Computed values

compound	symmetry	system	theory	remark	result
MgAgZn2	P4/mmm	-	vdW-DF-cx	-	volume 16.0 A^3/atom
Ir5Al4Ge	P4/mmm	[110] axis strained uniaxially by +2%	v2-sregTM	-	calculated band gap E_g 0.00 eV
WMo2Al	P42/mmc	-	EAM (force field)	-	bulk modulus 243 GPa
Hf2Ir	P4/mmm	-	r2SCAN	-	N(E) within ~0.2 eV of E_F 0.816 states/eV per atom; unscreened plasma energy averaged over polarisation directions 4.345 eV; basal-plane Drude plasma energy ħω_p 4.842 eV; ω_p ∥ c 3.122 eV; directionally averaged resistivity–mean free path product 11.75 10⁻¹⁶ Ω m²; ab-plane ρ × λ 9.629 10⁻¹⁶ Ω m²
KHfO3	C2/m	-	PBEsol	doubtful	harmonic average of the effective mass of holes over crystal directions 3.033 mₑ
HfMnAuRh	F-43m	using the HfMnRuRh cell parameters	LDA	-	N(E) within ~0.2 eV of E_F 0.839 states/eV per atom; mean Fermi velocity ⟨v_F⟩ 4.396 10⁵ m/s; spin polarisation in the vicinity of the Fermi level -24.87 %; largest on-site spin moment 3.320 μB
PoTeSe4	P2/m	-	r2SCAN+D3(BJ)	-	volume 28.5 A^3/atom
Cd2ZnSe3	I-4m2	under an applied pressure of 1.5 GPa	r2SCAN	-	a-axis length 4.171 angstrom; c 17.98 angstrom; ρ 5.598 g/cm^3; nearest-neighbor distance averaged over all atoms 2.542 angstrom; min. Se–1NN distance 2.462 angstrom; largest Se–ligand distance in the first coordination shell 2.626 angstrom
K3RbGe2As4	Cm	-	HSE06	-	calculated band gap E_g 1.61 eV
TaNbC2	P-6m2	-	MACE-MPA-0 (machine-learned potential)	without LO-TO splitting	ω_max(Γ) 479 cm^-1
Sc2InYN4	Cmmm	-	PET-OMAD-S+D3(BJ) (machine-learned potential)	-	VRH shear modulus G 123.2 GPa; Hill-averaged Young's modulus 305.0 GPa; isotropic Poisson ratio (VRH) 0.238; polycrystalline longitudinal elastic wave velocity v_l 7.705 km/s; transverse sound velocity v_t of the polycrystalline aggregate 4.519 km/s; Θ_D (elastic) 650.9 K
Ga3As2Sb	P3m1	-	PBEsol	without LO-TO splitting	ω_max(Γ) 256 cm^-1